clean RuAl(110), C atom (bonded to 2 C and 2 Co) of intact adsorbed dicobalt hexacarbonyl tert-butylacetylene, adsorbed at an areal density of 1.00/nm²
functional: r2SCAN ΔSCF on r2SCAN+rVV10 geometries
remark: its lab check passed, but had no case like this; at best metastable, as a reacted form is lower
BE(C 1s) relative to the Fermi edge with single-line experimental calibration: 283.68 eV

marcasite-type nickel diantimonide, r²SCAN meta-GGA geometry, axes labelled b, a, c from longest to shortest
functional: HSE06 hybrid DFT
G/A (ballistic) across (001): 0.534 ×10¹⁵ S/m²
G/A (ballistic) across (100): 0.493 ×10¹⁵ S/m²
G/A (ballistic) across (010): 0.458 ×10¹⁵ S/m²
G/A (ballistic) across (110): 0.490 ×10¹⁵ S/m²
G/A (ballistic) across (101): 0.544 ×10¹⁵ S/m²
G/A (ballistic) across (011): 0.517 ×10¹⁵ S/m²